Simulation summary

With HSE06, we obtain for the (110) surface of Sc2RuSn (space group P4/mmm) (4.5 Å film) a workfunction of 3.74 eV.